According to HSE06 on r²SCAN geometries, an O atom (bonded to 1 Ga and 2 Zn; 3.33 Å from the defect) at an O vacancy holding two H (charge 0; as two H on metals; the missing O was bonded to 1 Ga and 2 Zn; nearest metals Ga at 1.8 Å, Zn at 2.0 Å, Zn at 2.8 Å, In at 2.9 Å and Ga at 3.7 Å) in amorphous InGaZnO4 of low density (4.75 g/cm³) (remark: such values missed their lab check; a learned potential made the glass) has a quadrupole coupling C_Q of ¹⁷O of 4.70 MHz.
According to r²SCAN+rVV10, the reaction aniline → NHPh* + H* (by N-H scission, opening one of the surface's Si-O bonds) on amorphous SiO2 with 4.1 F per nm² (1.45 nm² cell) (remark: one patch of a glass that a learned potential made; the slab has a lower form) has a Bader charge of the reacting Si atom at the transition state of 3.31 e, a Bader charge of the reacting O atom at the transition state of -1.57 e, a Bader charge of the reacting N atom at the transition state of -1.46 e and a Bader charge of the reacting H atom at the transition state of 0.56 e.